formula	functional	remark	result	experiment
hexagonal YSi2(10-10)/chalcopyrite CuInTe2(001) stack	r2SCAN+rVV10 with HSE06 band edges	this method failed a lab check: a barrier's change between two metals on one substrate	electron Schottky barrier 0.521 eV; hole Schottky barrier 0.310 eV	-
P42/mnm IrO2(101) on R-3c LaAlO3(10-11), fit 3	r2SCAN+rVV10 with HSE06 band edges	this method failed a lab check: a barrier's change between two metals on one substrate	electron Schottky barrier 1.36 eV; hole Schottky barrier 3.88 eV	-
P63/mmc Hf(10-10) on Fd-3m C(100)	r2SCAN+rVV10 with HSE06 band edges	this method failed a lab check: a barrier's change between two metals on one substrate	electron Schottky barrier 3.39 eV; hole Schottky barrier 1.92 eV	-
Na contact on CdZnTe2(110)	r2SCAN with HSE06 band edges	this method failed a lab check: a barrier's change between two contacts on one III–V crystal; this method failed a lab check: a barrier's change between two nitrides or other such compounds on Si or Ge	electron Schottky barrier 0.405 eV; hole Schottky barrier 1.07 eV	-
TiS2–1L α-In2Se3 (octahedral In down) interface	r2SCAN+rVV10 with HSE06 band edges	this method failed a lab check: a barrier's change between two contacts, against spectra	electron Schottky barrier 0.475 eV; hole Schottky barrier 1.06 eV	-
Li contact on Ge(110)	r2SCAN with HSE06 band edges	-	electron Schottky barrier 0.264 eV; hole Schottky barrier 0.389 eV	-
tetragonal TiAl3(001)/cubic ZnTe(100) stack	r2SCAN+rVV10 with HSE06 band edges	this method failed a lab check: a barrier's change between two metals on one substrate	electron Schottky barrier 1.62 eV; hole Schottky barrier 0.419 eV	-
Sc contact on Si(110)	r2SCAN with HSE06 band edges	-	electron Schottky barrier 0.361 eV; hole Schottky barrier 0.757 eV	Sc on Si: Schottky barrier for electrons 0.3 eV (lightly doped n-type, diode saturation current); Sc on Si (amorphous, a-Si:H): Schottky barrier for holes 0.97 eV (film, hydrogenated amorphous Si, p-type, no intentional insulating layer, dark I-V)
hexagonal YB2(10-11)/tetragonal Na2HgO2(001) stack, lattice match 2	r2SCAN+rVV10 with HSE06 band edges	this method failed a lab check: a barrier's change between two metals on one substrate	electron Schottky barrier 0.577 eV; hole Schottky barrier 2.21 eV	-
As(01-12)–1L PtSe2 interface	r2SCAN+rVV10 with HSE06 band edges	this method failed a lab check: a barrier's change between two contacts, against spectra	electron Schottky barrier 0.537 eV; hole Schottky barrier 1.20 eV	-
tetragonal BaNb4O6(001)/cubic BeS(110) stack	r2SCAN+rVV10 with HSE06 band edges	this method failed a lab check: a barrier's change between two metals on one substrate	electron Schottky barrier 0.759 eV; hole Schottky barrier 3.32 eV	-
cubic Laves phase YRh2(110)/γ-Sr2GeSe4(100) stack	r2SCAN+rVV10 with HSE06 band edges	this method failed a lab check: a barrier's change between two metals on one substrate	electron Schottky barrier 1.20 eV; hole Schottky barrier 1.43 eV	-
monolayer SnSe on VSe2	r2SCAN+rVV10 with HSE06 band edges	this method failed a lab check: a barrier's change between two contacts, against spectra	electron Schottky barrier 1.42 eV; hole Schottky barrier 0.121 eV	-
Ta(100)–1L MoS2 interface	r2SCAN+rVV10 with HSE06 band edges	the sheet didn't stay whole; this method failed a lab check: a barrier's change between two contacts, against spectra	electron Schottky barrier 0.959 eV; hole Schottky barrier 1.12 eV	-
Fm-3m Ag(111) on R-3m B6P(0001)	r2SCAN+rVV10 with HSE06 band edges	this method failed a lab check: a barrier's change between two metals on one substrate	electron Schottky barrier 1.44 eV; hole Schottky barrier 1.76 eV	-
amorphous Al0.9Tm0.1O1.5/GaN interface	r2SCAN with hybrid band edges	a learned potential made the glass; this method failed a lab check: barrier for electrons; 4f levels left out	conduction band discontinuity (Al0.9Tm0.1O1.5 relative to GaN) 2.50 eV	-
tetragonal NbAs(103)/γ-Sr2GeSe4(010) stack	r2SCAN+rVV10 with HSE06 band edges	this method failed a lab check: a barrier's change between two metals on one substrate	electron Schottky barrier 1.43 eV; hole Schottky barrier 1.20 eV	-
orthorhombic Nb3B4(001)/tetragonal Ba3SiO5(001) stack	r2SCAN+rVV10 with HSE06 band edges	this method failed a lab check: a barrier's change between two metals on one substrate	electron Schottky barrier 2.40 eV; hole Schottky barrier 2.54 eV	-
rhombohedral Ti5Al2C3(0001)/cubic InSb(111)A stack	r2SCAN+rVV10 with HSE06 band edges	this method failed a lab check: a barrier's change between two metals on one substrate	electron Schottky barrier 0.273 eV; hole Schottky barrier -0.184 eV	-
Fm-3m ZrN(100) on I4/mmm Sr4As2O(001)	r2SCAN+rVV10 with HSE06 band edges	this method failed a lab check: a barrier's change between two metals on one substrate	electron Schottky barrier -0.0559 eV; hole Schottky barrier 1.80 eV	-
Pbcn Mo2C(010) on Pnnm InS(010)	r2SCAN+rVV10 with HSE06 band edges	this method failed a lab check: a barrier's change between two metals on one substrate	electron Schottky barrier 0.521 eV; hole Schottky barrier 1.37 eV	-
Pb(001) deposited on ZnTiO3(10−14)	r2SCAN+rVV10 with HSE06 band edges	-	electron Schottky barrier 0.894 eV	-
cubic HfC(100)/zircon-type HfSiO4(110) stack	r2SCAN+rVV10 with HSE06 band edges	this method failed a lab check: a barrier's change between two metals on one substrate	electron Schottky barrier 2.44 eV; hole Schottky barrier 4.85 eV	-
CsCl-type ErMg(110)/orthorhombic GeS(001) stack	r2SCAN+rVV10 with HSE06 band edges	this method failed a lab check: a barrier's change between two metals on one substrate; 4f levels left out	electron Schottky barrier 1.31 eV; hole Schottky barrier 0.376 eV	-